Computed values

With r2SCAN with semicore states, we obtain for a Zn atom (bonded to 4 O at 1.86 to 2.04 Å) in low-density amorphous InGaZnO4 (5.53 g/cm³) (sample 8, generated by quenching, no defect introduced) (remark: such values missed their lab check; a learned potential made the glass) a quadrupole coupling C_Q of ⁶⁷Zn of -27.0 MHz.